water attack on cluster-modeled SiGe (GeH2(SiH3)-SiH3) with Ge-Si bond rupture in aqueous solution, adduct-free direct route in pure H₂O, 3 explicit waters in addition to the reactants by ωB97M-V/SMD//B3LYP-D4 (remark: this method missed its lab check) -> complexation free energy at 25 °C (reactant complex minus separated reactants) 21.7 kJ mol⁻¹, free energy of TS1 (forming Ge-O, breaking Ge-Si) relative to isolated reactants at 25 °C 194.4 kJ mol⁻¹, Gibbs energy with respect to the infinitely separated reactants of the intermediate with the bond cleaved and a new group attached to the centre at 25 °C 185.9 kJ mol⁻¹, Gibbs energy ΔG of the post-reactive complex relative to the reactants at infinite separation (25 °C) 26.3 kJ mol⁻¹
hexagonal TaN (#189), F bound to the Ta vacancy, most stable of the nonequivalent Ta vacancy sites, F with 3 Ta and 6 N neighbors by r²SCAN (remark: rough, from a coarse k-mesh) -> relaxation volume ΔV_rel 1.7 Å³
isolated O adatom on graphene by GGA-PBEsol (remark: the same calculation in r2SCAN+rVV10 missed its lab check on barriers) -> adatom migration barrier for hopping in the most favorable direction 0.901 eV
dissociative electron attachment to gas-phase TaCl4(NSi2H6) producing TaCl4⁻ and NSi2H6 by PBE0-D3(BJ)//ωB97X-D3(BJ) (remark: not checked against measurements; a ground state's spin is unsure) -> thermodynamic energy threshold E_thr at 0 K 2.05 eV
O vacancy in a stack of monoclinic HfO2(010) sandwiched between TiN(001) electrodes, in m-HfO2, 6.9 Å from the outermost atomic plane of the electrode at interface 1, coordinated by 4 Hf, 9.4×10¹³ cm⁻² by r²SCAN (remark: one site in one model) -> charge state q(E_F = E_F,electrode) 0.00 e, change in the electrode's Bader electron count caused by the defect -0.01, shortest distance across the vacancy, Hf-Hf 3.29 angstrom
amorphous multicomponent oxide with In, Ga and Zn cations in a mole ratio of 10:1:1, O atom (bonded to 3 In; 3.11 Å from the defect) at an O vacancy holding two H (charge +2; as one H on metal and a hydroxyl; the missing O was bonded to 3 In and 1 Zn; nearest metals In at 1.9 Å, In at 2.3 Å, Zn at 2.6 Å, In at 2.8 Å and In at 3.4 Å) by HSE06 on r2SCAN geometries (remark: such values missed their lab check; a learned potential made the glass) -> ¹⁷O quadrupole coupling constant (C_Q) -3.68 MHz
monoclinic HfZrO4 (#7), W(Hf) defect, total magnetic moment 0 μB for q = +2 and 1 μB for q = +1 by r²SCAN (remark: such barriers missed their lab check, and real ones can be far lower) -> Marcus electron-capture barrier, q = +2 0.39 eV
NO at an selenium site in freestanding monolayer 2H-MoSe2 by HSE (remark: the same atoms are lower as another defect; such sites, shapes and spins missed their lab check) -> total magnetic moment (spin only) in charge state +1 0.0 μB, total magnetic moment (spin only) in charge state 0 1 μB, total magnetic moment (spin only) in charge state -1 0.0 μB
alpha-quartz SiO2 (#154), N(O)-N(O) associate, charge state -1, total spin 1/2, approximate point group C1 by DD-PBE0 on HSE06 geometries (remark: HSE06, which gave the structure, may spread the hole too far) -> total spin-up minus spin-down population of the N atoms 0.97 electrons, total spin-up minus spin-down population of the O atoms 0.03 electrons, total spin-up minus spin-down population of the Si atoms -0.01 electrons
gas-phase reaction MoCl3 → MoCl2 + Cl by a collision-limit estimate on PBE0-D3(BJ) with Lindemann falloff (remark: not checked against measurements) -> log10 of an upper bound on the rate constant in s⁻¹ at 300 °C, in 100 Pa of N2 -21.3
surface reaction CH3CH2CH2CH2_ads → CH3CH2CH2CH_ads + H_ads on IrAl(110), Al/Ir termination by optB88-vdW//rev-vdW-DF2 (remark: not checked against measurements) -> reaction energy at infinite separation of the adsorbed species 0.06 eV
Mo(110) (clean surface), reaction [C6H5N]H* + Hf(NMe2)4 → [C6H5N]Hf(NMe2)3* + HNMe2 (Hf(NMe2)4 = tetrakis(dimethylamido)hafnium) at a full inhibitor layer of aniline (bound by aniline → C6H6N* + ½ H2; 2.6 per nm²), 1.54 nm² surface unit cell, gas-phase pressure of 10 Pa by transition-state theory on r2SCAN+rVV10 (remark: not checked against measurements; with estimated vibrations) -> Arrhenius activation energy referenced to the adsorbed state at 250 °C 1.21 eV, log10 of the forward prefactor in s⁻¹ at 250 °C, with the adsorbed state as the initial state 9.1, log10(k/s⁻¹) from the adsorbed state at 250 °C -2.5, log k_b (base 10, backward reaction, s⁻¹) at 250 °C 1.4, log10 of the reaction probability at 250 °C -14.1